First-principles data

When a (112)-oriented surface of tetragonal La2Pd4GaSi3 (P-4m2) (PdSi-terminated, with La2Pd2GaSi beneath) is calculated with r2SCAN, the surface energy is 1.15 J/m2.